Computed values

Cr3Co3Sb2O16 (P1, No. 1) by HSE06 => calculated least direct gap 2.19 eV, calculated band gap with spin-orbit coupling 2.08 eV
UAcTlO6 (P-31c, No. 163) by HSE06 => calculated least direct gap 3.59 eV, calculated band gap with spin-orbit coupling 3.34 eV, calculated least direct gap with spin-orbit coupling 3.37 eV
C16H18N2O (P-1, No. 2) by HSE06 => calculated least direct gap 3.75 eV, calculated band gap with spin-orbit coupling 3.75 eV
C6H16Cl2GeN8 (C2/c, No. 15) by HSE06 => calculated least direct gap 4.42 eV, calculated band gap with spin-orbit coupling 4.37 eV
MnOs2O8 (P-1) by HSE06 => calculated least direct gap 1.11 eV
K2NHS2O6 (C2/c, No. 15) by HSE06 => calculated least direct gap 7.26 eV, calculated band gap with spin-orbit coupling 7.16 eV
bixbyite In2O3 (Ia-3) by HSE06 => calculated least direct gap 2.60 eV, calculated band gap with spin-orbit coupling 2.59 eV; vs measured: optical gap 3.75 eV (undoped), band gap 2.8 eV (indirect)
Mn2CuRb3Cl9 (C2/m, No. 12) by HSE06 => calculated least direct gap 1.53 eV